formula & symmetry & system & observed & functional & remark & result \\
\hline
trigonal ScInGaN₃ & No. 156 & point defect Si(Ga), on 1 of 4 sublattice sites & - & GGA-PBEsol & - & lattice parameter a 3.135 Å; cell length c 7.677 Å; average distance from the dopant site to its 6 nearest neighbors 2.028 Å; ΔV_atom/V_atom -1.159 % \\
tetragonal Sr₂MgWO₆ & No. 87 & (100)-oriented surface, d_slab = 5.6 Å & - & r²SCAN & - & nearest-neighbor distance averaged over all atoms 1.953 Å; distance between the top and bottom atomic planes of the slab 5.141 Å; separation of the closest pair of atoms 1.792 Å \\
V3Co & Pm-3n & neutral Co vacancy, 32-atom cell & - & DFT-LDA & - & average DOS within approximately ±0.4 eV of the Fermi level 1.099 states/eV per atom \\
A15 Nb₃Ge & - & point defect V(Nb) (q = 0), 32 atoms/cell & - & DFT-LDA & doubtful: the average over energy may be far from the value at the Fermi level itself, and can even change the other way & average DOS within approximately ±0.4 eV of the Fermi level 0.918 states/eV per atom \\
Cd2AsBr & P3m1 & - & - & GGA-PBEsol & - & heat of formation -0.3 eV atom⁻¹ \\
monoclinic ordered In₀.₄Ga₀.₆P₀.₄As₀.₆ & No. 8 & point defect V(Ga) (q = 0) (next to 2 As and 2 P), 30 atoms/cell & - & GGA-PBEsol & doubtful & total magnetic moment per cell 0.222 μB; largest single-site spin moment (m_max) 0.025 μB \\
Ge2Bi3SbTe8 & Pm & sheet, 1 layer & - & DFT-LDA & doubtful: it includes the strain energy of another functional's geometry & heat of formation -0.1 eV atom⁻¹ \\
orthorhombic WMoN & No. 74 & (110)-oriented surface, d_slab = 4.5 Å & - & GGA-PBE & - & average DOS within approximately ±0.2 eV of the Fermi level 0.930 states/eV per atom \\
trigonal ScGe₂SbTe₅ & No. 156 & point defect V(Te) (q = 0) (next to 3 Sc), 36 atoms/cell & - & HSE & doubtful: the moment doesn't fit the electron count, so bands are partly filled on this k-mesh & calculated widest DOS gap near the Fermi level EF 0.450 eV; calculated E_LUMO − E_HOMO 0.000 eV; total magnetic moment per cell 1 μB; largest single-site spin moment (m_max) 0.142 μB \\
ScN & - & (001)-oriented slab, ~11 Å thick, outermost Sc replaced by Ti & - & revPBE & - & average DOS within approximately ±0.2 eV of the Fermi level 0.308 states/eV per atom \\
monoclinic AlNbN₂Br₂ & No. 6 & ultrathin sheet, number of layers: 2 & - & PBE+D3(BJ) & - & nearest-neighbor distance averaged over all atoms 2.190 Å; thickness between the outermost atoms 8.295 Å; average interlayer spacing 5.654 Å \\
trigonal SiAl₂ & No. 164 & point defect V(Si) (q = 0), 27 atoms/cell & - & GGA-PBE & - & avg. 1NN radial relaxation around the defect (+ outward, − inward) -0.126 Å; largest displacement magnitude among host-lattice atoms 0.307 Å \\
Ga6P3AsSb2 & Pm & neutral As-on-P antisite (site 2 of 3), 24-atom cell & - & GGA-PBEsol & - & calculated E_LUMO − E_HOMO 0.000 eV \\
ilmenite CdSnO3 & R-3 & - & band gap = 3.07 eV (ilmenite) & HSEsol & - & calculated band gap 2.4 eV \\
orthorhombic Ta₃Mo₂ & No. 69 & (010)-oriented surface, d_slab = 6.9 Å & - & GGA-PBEsol & - & nearest-neighbor distance averaged over all atoms 2.725 Å; distance between the top and bottom atomic planes of the slab 4.583 Å; separation of the closest pair of atoms 2.666 Å \\
CaMg2I6 & - & neutral I vacancy (next to 3 Mg) in a sheet, 27-atom cell & - & GGA-PBE & doubtful: a missing or small moment may come from starting with too little spin, or none & work function Φ 3.4 eV \\